The (110) face of orthorhombic sodium ozonide (NaO3) (space group Imm2) was studied in r²SCAN, where its surface energy equals 0.20 J m⁻².
The (111) face of orthorhombic strontium bismuth niobate (SrBi2Nb2O9) (space group Cmc2_1) was studied in r²SCAN+rVV10, where its surface energy equals 1.07 J m⁻².
The (11-20) surface of Ca3AsP2 (space group P-62m) was studied in r²SCAN+rVV10, where its surface energy equals 0.92 J m⁻².
orthorhombic Ti4GeSi7(112) (space group I2_12_12_1) was studied in r²SCAN, where its surface energy equals 1.76 J m⁻².